GdSc5TeO12 [P1] by HISS => magnetic moment 0.37 μB per atom
ZnVF6 (zinc vanadium fluoride) [P312], cell parameters taken from ZnNbF6 by r2SCAN+rVV10 => magnetic moment 0.12 μB per atom
PtNi2Co3 intermetallic [P4/mmm] by vdW-DF-cx => magnetic moment 1.12 μB per atom
LaFeF6 [Fm-3m], -1.6% biaxial strain in the (110) plane by PBEsol => magnetic moment 0.62 μB per atom
TiIrCoAl [F-43m], at 16 GPa by PBEsol+SOC => magnetic moment 0.25 μB per atom
AgMn2GaTe4 [I-42m], on the lattice of AgMn2InTe4 by LDA => magnetic moment 0.00 μB per atom
Co5Al3 intermetallic [Im-3m] by WC => magnetic moment 0.52 μB per atom
CaCo2O6 (calcium cobalt oxide) [P-31m], cell parameters taken from CaIr2O6 by HSE06 => magnetic moment 0.44 μB per atom
awaruite (Ni3Fe), -3% [110] uniaxial strain by r²SCAN => magnetic moment 1.32 μB per atom; vs experimental value: unstrained Ni3Fe (Cu3Au type, Pm-3m): saturation moment per atom 1.2 μB (ordered, approximate)
ordered VSe1.5Te0.5 [P-6m2] by HSE06+D3(BJ) => magnetic moment 0.35 μB per atom
Gd3ScC (gadolinium scandium carbide) [Pm-3m], cell parameters taken from Gd3ScO by r²SCAN (remark: doubtful) => magnetic moment 4.79 μB per atom
NbNi2Ga intermetallic [Fm-3m], cell parameters taken from VNi2Ga by r²SCAN => magnetic moment 0.00 μB per atom